{"compound": "amorphous InGaZnO4", "system": "O atom (bonded to 1 In, 1 Ga and 2 Zn; 3.93 Å from the defect) at interstitial H (charge +1; as a hydroxyl; nearest metals Ga at 2.5 Å, Zn at 2.5 Å, Zn at 2.7 Å, Ga at 2.7 Å and Ga at 2.8 Å)", "method": "r²SCAN", "remark": "not checked against measurements; a learned potential made the glass; includes a lasting rearrangement of the glass; without the cell's charged background, about 0.2 eV higher per unit of positive charge; with the core hole its sign may differ", "initial-state O 1s binding-energy shift (relative to its element's mean in the defect-free film) [eV]": 0.36, "initial-state O 1s binding-energy shift (relative to the same atom without the defect) [eV]": 0.02}
{"compound": "the reaction CHCHCCHCHC* → CCHCHCCHC* + H* on Ni(111)", "method": "rev-vdW-DF2", "remark": "this method missed its lab check", "activation barrier from the adsorbed reactant [eV]": 0.64}
{"compound": "splitting of Nb(CH3)2* into Nb(CH3)* and CH3* on the NbSi2(10-12) surface with silicon as the outermost layer", "method": "RPBE//rev-vdW-DF2", "remark": "this method puts whole depositions too far uphill; a bond is so stretched that an adsorbate may be little more than its pieces", "reaction energy (each species adsorbed separately) [eV]": -0.61}
{"compound": "gaseous IBr", "system": "name: iodine monobromide", "method": "r2SCAN-D4//ωB97X-D3(BJ)", "remark": "not checked against measurements; probably a little low, as the bonds to iodine come out too short", "vertical electron affinity [eV]": 1.58, "anion vertical detachment energy [eV]": 3.47}
{"compound": "pristine Mo(110)", "system": "tricarbonyl(cycloheptatriene)molybdenum adsorbed on a full inhibitor layer of aniline (bound by aniline → C6H6N* + ½ H2; 2.6 per nm²), less one molecule per cell,, 1.54 nm² surface unit cell", "method": "optB88-vdW//r2SCAN+rVV10", "remark": "not checked against measurements; the adsorbed molecule has taken so much charge that it has all but reacted", "molecular adsorption energy (negative if bound) [eV]": -4.54}
{"compound": "the reaction NHN* → N2* + H* on Ru(10-15)", "method": "harmonic transition-state theory on RPBE//rev-vdW-DF2", "log10 of the forward rate constant in s⁻¹ (200 °C)": 3.5, "log10 of the forward rate constant in s⁻¹ (300 °C)": 5.3, "log10 of the forward rate constant in s⁻¹ (400 °C)": 6.5, "log10 of the backward rate constant in s⁻¹ (300 °C, per site at unit coverages)": 1.5}
{"compound": "gaseous RuHCl", "system": "name: chlorohydridoruthenium", "method": "B2GP-PLYP-D3(BJ)//ωB97X-D3(BJ)", "remark": "a ground state's spin is unsure", "electronic energy of the triplet relative to the quintet [eV]": 0.06}
{"compound": "Pca21-phase Hf0.5Zr0.5O2 doped with 6.25% Y and 6.25% Sc (cation-site basis) and containing 3.12% compensating O vacancies (O-site basis)", "system": "unstressed, one Hf14Zr14Y2Sc2O62 special quasi-random structure, single-domain, long axis labelled 1, positive 3 along the polarization relative to the fluorite parent phase", "method": "r2SCAN+rVV10", "remark": "the polar phase is strongly distorted; functionals disagree widely", "clamped-ion piezoelectric constant e33 [C/m²]": 0.41, "internal-strain part of the piezoelectric constant e33 [C/m²]": 0.54}
{"compound": "gaseous SeCl", "method": "ωB97M-V//PBE0-D3(BJ)", "ground-state spin multiplicity": 2}
{"compound": "dissociative ionization channel e⁻ + In(OAc) → OAc⁺ + In + 2e⁻ (gas phase, rearranged cation)", "method": "r2SCAN-D4//ωB97X-D3(BJ)", "remark": "not checked against measurements", "thermochemical threshold energy at 0 K [eV]": 12.11}
{"compound": "a-InGaZnO (In:Ga:Zn = 1:3:2)", "system": "O atom (bonded to 2 In, 1 Ga and 1 Zn at 1.89 to 2.30 Å), defect-free, melt-quenched sample 4", "method": "LAK on r2SCAN geometries", "remark": "such values missed their lab check; a learned potential made the glass; the sign means little, as η is near 1", "quadrupole coupling C_Q of ¹⁷O [MHz]": -2.28}
{"compound": "monoclinic HfO2(001) slab confined between the (001) faces of two TaN electrodes", "system": "mean line of the regular N atoms inside the electrode in a stack", "method": "PBEsol ΔSCF on r2SCAN geometries", "remark": "one small model of the interface; the stack has a lower, rebuilt form", "core-level N 1s binding energy (from the Fermi level, calibrated to one measured line) [eV]": 398.01}
{"compound": "Si(100)-(2×1)-H with singly H-terminated dimer atoms", "system": "reaction Si-H* + MoCl5 → Si-Cl* + MoHCl4 (ligand's swap with surface hydrogen), surface cell area 1.18 nm²", "method": "transition-state theory on RPBE//r2SCAN+rVV10", "remark": "not checked against measurements", "log10 of the rate of crossing the barrier in s⁻¹ (from the gas at 1 Torr, per free site, 100 °C)": -15.6, "log10 of the rate of crossing the barrier in s⁻¹ (from the gas at 1 Torr, per free site, 200 °C)": -12.3, "log10 of the rate of crossing the barrier in s⁻¹ (from the gas at 1 Torr, per free site, 300 °C)": -10.2, "log10 of the rate of crossing the barrier in s⁻¹ (from the gas at 1 Torr, per free site, 400 °C)": -8.6}
{"compound": "amorphous SiO2 surface bearing 4.1 OH per square nanometre", "system": "etch step (*O)3Si(OH) + HCl(g) → (*O)2SiCl(OH) + *OH (HCl breaking the Si-O back bond), 1.45 nm² cell, Si site starting with 1.59, 1.61, 1.64 and 1.65 Å bonds to O", "method": "transition-state theory on ωB97M-V//r2SCAN+rVV10 with a CCSD(T) cluster correction", "remark": "r2SCAN+rVV10 missed its lab check on barriers; one patch of a glass that a learned potential made; one site of one small amorphous model; the surface is metastable, as it has a lower form", "log10 of the rate of crossing the barrier in s⁻¹ (from the gas at 1 Torr, per free site, 25 °C)": -15.1, "log10 of the rate of crossing the barrier in s⁻¹ (from the gas at 1 Torr, per free site, 250 °C)": -7.7, "log10 of the rate of crossing the barrier in s⁻¹ (from the gas at 1 Torr, per free site, 600 °C)": -3.8, "log10 of the rate constant of crossing the barrier in s⁻¹ (from the adsorbed state, 25 °C)": -11.0, "log10 of the rate constant of crossing the barrier in s⁻¹ (from the adsorbed state, 250 °C)": -1.1, "log10 of the rate constant of crossing the barrier in s⁻¹ (from the adsorbed state, 600 °C)": 4.2}
{"compound": "gas-phase reaction Mo(NtBu)2(NMe2)2 + HF → Mo(NtBu)2F(NMe2) + HNMe2", "method": "ωB97M(2)//PBE0-D3(BJ)", "remark": "not checked against measurements", "reaction enthalpy at 298 K [kJ/mol]": -55.3}
{"compound": "hydrogenated amorphous silicon carbide (SiC:H) with 42% H (modelled as Si40C44H60)", "system": "one NO molecule, at one cell's lowest site, centred 2.46 Å from the nearest atom of the undisturbed glass, closest contact O to H 2.46 Å", "method": "r2SCAN+rVV10", "remark": "not checked against measurements; the glass is a bond-switching model; the search can miss sites where the gas takes an electron or reacts", "solution energy (from the free gas, negative if bound) [eV]": -0.31, "zero-point correction to the solution energy [eV]": 0.03}
{"compound": "gas-phase ion-pair formation e⁻ + SiMe2(OSiMe3) → SiMe(OSiMe3)⁺ + CH3⁻ + e⁻", "method": "PBE0-D3(BJ)//ωB97X-D3(BJ)", "remark": "not checked against measurements", "thermochemical threshold energy at 0 K [eV]": 9.88}
{"compound": "tetragonal (P42/nmc) HfO2 with Er on 6.25% of the cation sites and compensating vacancies on 1.56% of the O sites", "system": "stress-free, one quasi-random Hf30Er2O63 cell", "method": "r2SCAN+rVV10", "remark": "not checked against measurements", "mean optical permittivity": 4.72}
{"compound": "bilayer of WSSe (Se-W-S from the bottom) on WSSe (S-W-Se from the bottom) in AbA BaB stacking", "system": "stacking sequence read from the bottom up, capital letters denote anions", "method": "r2SCAN+rVV10", "remark": "not checked against measurements", "theoretical band gap [eV]": 1.56}
{"compound": "amorphous In-Ga-Zn oxide (In:Ga:Zn = 3:1:1)", "system": "O atom (bonded to 1 In, 1 Ga and 2 Zn; 3.17 Å from the defect) at an O vacancy (charge +2; the missing O was bonded to 2 In and 2 Zn; nearest metals In at 2.0 Å, Zn at 2.3 Å, Zn at 2.3 Å, In at 3.0 Å and Zn at 3.4 Å)", "method": "r²SCAN", "remark": "such values missed their lab check; a learned potential made the glass; includes a lasting rearrangement of the glass", "quadrupole coupling C_Q of ¹⁷O [MHz]": 1.14, "field-gradient asymmetry η": 0.59}
{"compound": "amorphous In-Ga oxide (In:Ga = 2:1)", "system": "Ga atom (bonded to 4 O at 1.81 to 1.88 Å) (the lower in coupling of 2 such), defect-free, quenched sample 1", "method": "LAK on r2SCAN geometries", "remark": "such values missed their lab check; a learned potential made the glass", "quadrupole coupling C_Q of ⁷¹Ga [MHz]": 16.9}
{"compound": "monoclinic HfO2", "system": "Ru_i, charge +2, spin 1, about Ci symmetry, nucleus: Ru with 4 O at 2.00 Å and 2 Hf at 2.56 to 2.57 Å, part of the defect and with the most spin", "method": "DD-PBE0 on HSE06 geometries", "remark": "the ground state is unsure", "net spin on the atom (in its Voronoi cell) [electrons]": 1.628}
{"compound": "2H-MoSe2", "system": "Hf_Mo", "method": "DD-RSH-CAM", "remark": "a lower state may be missing", "highest stable charge [e]": 0.00}
{"compound": "TiC(100)-supported Ir_4 cluster (bare support)", "system": "lowest-energy structure found, unreacted with the surface", "method": "GGA-PBEsol", "remark": "the same calculation in r2SCAN+rVV10 missed its lab check", "binding energy per atom against isolated adatoms (positive if bound) [eV]": 0.94, "energy to detach one atom as an isolated adatom [eV]": 1.24, "energy per atom relative to the bulk metal [eV]": 1.49, "binding energy per atom against free atoms (positive if bound) [eV]": 6.88, "energy to split into adsorbed clusters of 2 and 2 atoms [eV]": 1.65}